First-principles data

VZr2NbSi4 in Pmm2 by LAK -> electronic density of states near the Fermi level (within about 0.2 eV) 0.531 states/eV per atom
intermetallic RuPtPdNi in Pmmm by GGA-PBE -> electronic density of states near the Fermi level (within about 0.2 eV) 1.488 states/eV per atom, Fermi-surface average of v$_{F}$ 3.041 10⁵ m/s
iridium vanadium ruthenium oxide (IrV$_{2}$RuO$_{6}$) in R3 by LDA -> electronic density of states near the Fermi level (within about 0.2 eV) 0.652 states/eV per atom, degree of spin polarisation around E$_{F}$ 99.90 %, maximum atom-resolved spin moment 1.450 Bohr magnetons
intermetallic Ta$_{2}$Zr$_{3}$Al in R32 by WC -> electronic density of states near the Fermi level (within about 0.2 eV) 1.079 states/eV per atom
niobium metal in Fm$\bar{3}$m by AM05 -> electronic density of states near the Fermi level (within about 0.2 eV) 1.455 states/eV per atom, Fermi-surface average of v$_{F}$ 5.284 10⁵ m/s
cadmium tin oxide (CdSnO$_{2}$) in P4/mmm, on the lattice of CdZnO2 by revTPSS -> electronic density of states near the Fermi level (within about 0.2 eV) 0.162 states/eV per atom, Fermi-surface average of v$_{F}$ 5.833 10⁵ m/s
Ta2W3 in Fmmm by GGA-PBEsol -> electronic density of states near the Fermi level (within about 0.2 eV) 0.547 states/eV per atom
ordered Ta$_{0.2}$Nb$_{0.8}$N in Cm, -3% biaxial strain in the (001) plane by rev-vdW-DF2 -> electronic density of states near the Fermi level (within about 0.2 eV) 0.107 states/eV per atom
intermetallic W$_{3}$Ag in P2/m, +3% biaxial strain in the (010) plane, other dimensions held by GGA-PBEsol -> electronic density of states near the Fermi level (within about 0.2 eV) 0.733 states/eV per atom
TiVHg in I4mm by GGA-PBE (remark: doubtful: the cells may be in different spin or electronic states, so their differences needn't come from the stated change) -> electronic density of states near the Fermi level (within about 0.2 eV) 1.118 states/eV per atom, Fermi-surface average of v$_{F}$ 2.455 10⁵ m/s
θ-tantalum mononitride in P$\bar{6}$m2, +3.6% uniaxial strain along [0001] by LDA -> electronic density of states near the Fermi level (within about 0.2 eV) 0.036 states/eV per atom
ordered PtGe$_{0.25}$Si$_{0.75}$ in Pm, +1.2% biaxial strain in the (100) plane by GGA-PBE -> electronic density of states near the Fermi level (within about 0.2 eV) 0.261 states/eV per atom, total energy per atom referenced to zero strain 3.471 meV/atom, mean in-plane stress σ$_{∥}$ (positive = tensile) 2.879 GPa
PdWS$_{2}$Se$_{2}$ in P2/m by GGA-PBEsol -> electronic density of states near the Fermi level (within about 0.2 eV) 0.582 states/eV per atom
PbGe2C in R3m by LDA -> electronic density of states near the Fermi level (within about 0.2 eV) 0.054 states/eV per atom
magnesium iron oxide (MgFeO$_{2}$) in R$\bar{3}$m, +0.8% biaxial strain in the (0001) plane by GGA-PBEsol -> electronic density of states near the Fermi level (within about 0.2 eV) 0.426 states/eV per atom, Fermi-surface average of v$_{F}$ 2.096 10⁵ m/s, degree of spin polarisation around E$_{F}$ -100 %, maximum atom-resolved spin moment 3.485 Bohr magnetons, total energy per atom referenced to zero strain 0.969 meV/atom, mean in-plane stress σ$_{∥}$ (positive = tensile) 2.381 GPa
cobalt scandium tin oxide (CoSc$_{2}$SnO$_{6}$) in P$\bar{6}$m2 by GGA-PBEsol -> electronic density of states near the Fermi level (within about 0.2 eV) 0.238 states/eV per atom, degree of spin polarisation around E$_{F}$ -50.79 %, maximum atom-resolved spin moment 2.644 Bohr magnetons